First-principles data

## C2H8AsNO3 (P2_1)
r²SCAN+rVV10 results
energy of formation: -0.61 eV per atom

## Cu2SnCl6 (R3)
r²SCAN+rVV10 results
energy of formation: -0.96 eV per atom

## YRh6Zn5 (Immm)
DFT-r2SCAN results
energy of formation: -0.51 eV per atom

## FePd2Zn (P4/mmm)
DFT-r2SCAN results
energy of formation: -0.34 eV per atom